Simulation summary

Cs5AgAs2 [R-3m] | WC | bulk elastic modulus: 18 GPa
CoAuSn2 [P-3m1] | vdW-DF | bulk elastic modulus: 83 GPa